We ran revTPSS on alpha-SrSi₂ (001) (9.7 Å thin film) and found that its work function φ is 3.50 eV.
We ran GGA-PBE on La₂Ni₂In (100) (P4/mbm) (11.3 Å thin film) and found that its work function φ is 2.65 eV.
We ran GGA-PBE on neutral antisite S on the Nb sublattice in a sheet of NbS₂ (36 atoms per supercell) and found that its work function φ is 6.01 eV.
We ran RPBE on hexagonal ReB₂ (101̄0) (P6₃/mmc) (10.1 Å thin film) and found that its work function φ is 4.60 eV.
When a (010) film of CrMnAs₂ (film thickness ~12 Å, plane indexed on the ordered lattice, Fe replacing the outermost Cr atoms) is calculated with GGA-PBEsol, the work function φ is 3.95 eV.
When a sheet of NbSe₂ is calculated with rSCAN, the work function φ is 5.70 eV.
We ran GGA-PBE on HfZr₂CN₂ (010) (Immm) (9.2 Å thin film) and found that its work function φ is 2.50 eV.
We ran GGA-PBE on ordered CoGe₀.₅Si₀.₅ (001) (P2₁) (13.7 Å thin film) and found that its work function φ is 4.50 eV.
We ran DFT-LDA on the (110) surface of Al2Cu (Immm) (6.8 Å film) and found that its work function φ is 4.33 eV.
When the (100) surface of Hf3C2N (C2/m) (6.8 Å film) is calculated with r²SCAN+rVV10, the work function φ is 2.96 eV.
We ran DFT-LDA on a Nb substitutional on W in a sheet of WTe₂ (substituted fraction x = 1/12) and found that its work function φ is 5.09 eV.
In experiments on TiN (Fm-3m), the work function is 3.75 eV. We ran GGA-PBEsol on TiN (001) (6.3 Å thin film) and found that its work function φ is 2.96 eV.
We ran GGA-PBEsol on the (11-20) surface of Ga2Te3 (R-3m) (6.1 Å film) and found that its work function φ is 4.87 eV.
We ran GGA-PBE on NbRu₂Al (110) (P4/mmm) (4.3 Å thin film) and found that its work function φ is 4.51 eV.
We ran rev-vdW-DF2 on a sheet of GeSb₂STe₃ (R3m) (2L) (remark: doubtful) and found that its work function φ is 4.24 eV.
When the (10-10) surface of Ba2SrPt3Sb3 (R32) (6.8 Å film) is calculated with r²SCAN, the work function φ is 3.14 eV.